- gaseous In(NMe2)2⁺, cation of: bis(dimethylamido)indium: ωB97M-V//ωB97X-D3(BJ) (remark: a ground state's spin is unsure) multiplicity of the most stable spin state 1